First-principles data

[r²SCAN] silver chromium oxide Ag2Cr2O7 in P-1: average net Bader charge per Ag atom = 0.90 e, average net Bader charge per Cr atom = 2.16 e, average net Bader charge per O atom = -0.87 e
[r2SCAN+U] copper magnesium manganese oxide CuMgMn3O8 in C2/m: average net Bader charge per Cu atom = 1.35 e, average net Bader charge per Mg atom = 1.77 e, average net Bader charge per Mn atom = 1.94 e, average net Bader charge per O atom = -1.12 e
[r²SCAN] Na3AgGe in Cmcm: average net Bader charge per Na atom = 0.76 e, average net Bader charge per Ag atom = -0.81 e, average net Bader charge per Ge atom = -1.48 e
[r²SCAN] Ca6BiO8 in Fm-3m: average net Bader charge per Ca atom = 1.55 e, average net Bader charge per Bi atom = 2.02 e, average net Bader charge per O atom = -1.42 e
[r²SCAN] AuGaAl intermetallic in P42/mmc: average net Bader charge per Au atom = -2.38 e, average net Bader charge per Ga atom = 0.53 e, average net Bader charge per Al atom = 1.84 e
[r²SCAN] La4RhSn intermetallic in P21/m: average net Bader charge per La atom = 0.98 e, average net Bader charge per Rh atom = -2.04 e, average net Bader charge per Sn atom = -1.88 e
[r²SCAN] TiNb(PO4)3 in R3c: average net Bader charge per Ti atom = 2.50 e, average net Bader charge per Nb atom = 3.04 e, average net Bader charge per P atom = 3.92 e, average net Bader charge per O atom = -1.44 e
[r2SCAN+U+rVV10] Na2CuMnI6 in R3: average net Bader charge per Na atom = 0.86 e, average net Bader charge per Cu atom = 0.48 e, average net Bader charge per Mn atom = 1.21 e, average net Bader charge per I atom = -0.57 e
[r²SCAN] scheelite-type CaSeO4: average net Bader charge per Ca atom = 1.69 e, average net Bader charge per Se atom = 3.02 e, average net Bader charge per O atom = -1.18 e
[r²SCAN] lithium thulium zirconium sulfide Li3Tm3ZrS8 in R-3m: average net Bader charge per Li atom = 0.91 e, average net Bader charge per Tm atom = 1.97 e, average net Bader charge per Zr atom = 2.23 e, average net Bader charge per S atom = -1.36 e
[r²SCAN] cesium platinum hydride Cs2PtH6 in Fm-3m: average net Bader charge per Cs atom = 0.83 e, average net Bader charge per Pt atom = 0.11 e, average net Bader charge per H atom = -0.30 e
[r²SCAN] MoNi12Sn3 intermetallic in P4/mmm: average net Bader charge per Mo atom = 0.77 e, average net Bader charge per Ni atom = -0.20 e, average net Bader charge per Sn atom = 0.54 e
[r2SCAN+U] K2Co2PdO6 in C2/m: average net Bader charge per K atom = 0.85 e, average net Bader charge per Co atom = 1.49 e, average net Bader charge per Pd atom = 1.44 e, average net Bader charge per O atom = -1.02 e
[r2SCAN+U] dysprosium manganese oxide DyMnO3 in P63cm: average net Bader charge per Dy atom = 2.20 e, average net Bader charge per Mn atom = 1.79 e, average net Bader charge per O atom = -1.33 e
[r²SCAN] magnesium manganese selenide MgMnSe2 in R-3m: average net Bader charge per Mg atom = 1.68 e, average net Bader charge per Mn atom = 1.22 e, average net Bader charge per Se atom = -1.45 e
[r²SCAN] Ca3Au2Pb3 intermetallic in P-62m: average net Bader charge per Ca atom = 1.39 e, average net Bader charge per Au atom = -1.28 e, average net Bader charge per Pb atom = -0.54 e
[r²SCAN] Ti8PdCu3 in P4/mmm: average net Bader charge per Pd atom = -1.27 e, average net Bader charge per Cu atom = -1.19 e
[r2SCAN+rVV10] francium silver titanium sulfide Fr2Ag2TiS4 in P42/mcm: average net Bader charge per Fr atom = 0.82 e, average net Bader charge per Ag atom = 0.34 e, average net Bader charge per Ti atom = 1.75 e, average net Bader charge per S atom = -1.02 e
[r2SCAN+rVV10] lead telluride PbTe in P63/mmc: average net Bader charge per Pb atom = 0.76 e, average net Bader charge per Te atom = -0.76 e
[r²SCAN] nickel zinc gallium boride Ni5Zn2GaB2 in P4/mbm: average net Bader charge per Ni atom = -0.15 e, average net Bader charge per Zn atom = 0.54 e, average net Bader charge per Ga atom = 0.19 e, average net Bader charge per B atom = -0.26 e
[r²SCAN] Sc6C3As in P21/m: average net Bader charge per Sc atom = 1.53 e, average net Bader charge per C atom = -2.40 e, average net Bader charge per As atom = -1.99 e
[r²SCAN] MoCrMn4 intermetallic in F-43m: average net Bader charge per Mo atom = -0.03 e, average net Bader charge per Cr atom = 0.54 e, average net Bader charge per Mn atom = -0.13 e
[r²SCAN] HfV2Ni9 intermetallic in P4/mmm: average net Bader charge per Hf atom = 1.59 e, average net Bader charge per V atom = 1.14 e, average net Bader charge per Ni atom = -0.43 e
[r²SCAN] gadolinium palladium antimonide GdPdSb in P63mc: average net Bader charge per Gd atom = 1.59 e, average net Bader charge per Pd atom = -0.86 e, average net Bader charge per Sb atom = -0.73 e